{"formula": "amorphous InGaZnO4 of low density (5.53 g/cm³)", "case": "Zn atom (bonded to 4 O; to 5 O without the defect; 1.74 Å from the defect) at an O vacancy (charge 0; the missing O was bonded to 1 In, 1 Ga and 1 Zn; nearest metals Ga at 1.5 Å, Zn at 1.7 Å, In at 2.1 Å, Ga at 2.8 Å and Ga at 3.3 Å)", "xc": "DFT (r2SCAN)", "remark": "not checked against measurements; a learned potential made the glass; with the core hole its sign may differ", "initial-state Zn 1s binding-energy shift (relative to its element's mean in the defect-free film) [eV]": 0.61, "initial-state Zn 1s binding-energy shift (relative to the same atom without the defect) [eV]": 0.88}